Simulation summary

formula & space group & functional & remark & ΔH$_{f}$ [eV/atom] \\
\hline
WGe$_{2}$ (tungsten digermanide) & P6$_{2}$22, no. 180 & PBEsol & - & 0.05 \\
CaSrSn2O6 & Amm2 & PBEsol & - & -2.26 \\
SrAl2HfO6 & P4/mmm & r2SCAN & - & -3.20 \\
NiCr$_{3}$C$_{4}$ (nickel chromium carbide) & Pmmm, no. 47 & PBE & - & 0.30 \\
Na$_{3}$GaF$_{6}$ (sodium hexafluorogallate) & Fm$\bar{3}$m, no. 225 & PBEsol & - & -2.68 \\
Zn$_{2}$TiMnO$_{6}$ (zinc titanium manganese oxide) & P4/mmm, no. 123 & AM05 & not the ground state; doubtful: it includes the strain energy of another functional's geometry & -1.56 \\
CdSbAlS4 & I-4 & PBE & doubtful: it includes the strain energy of another functional's geometry & -0.57 \\
Ag-Au compound AgAu$_{2}$ & Cmmm, no. 65 & SevenNet-l3i5 (machine-learned potential) & - & 0.01 \\
ordered Ru$_{2}$Ge$_{0.5}$Si$_{0.5}$ & P$\bar{6}$m2, no. 187 & r2SCAN & doubtful: it includes the strain energy of another functional's geometry & -0.02 \\
GdMoO4Br & P-1 & PBE+U & - & -2.63 \\
Pb2Sn2Se2TeS & P4/mmm & PET-MAD-S 1.6 (machine-learned potential) & - & -0.48 \\
Ta-Nb-Co-Ni compound TaNb$_{2}$Co$_{8}$Ni & Pmm2, no. 25 & MACE-MPA-0 (machine-learned potential) & - & -0.20 \\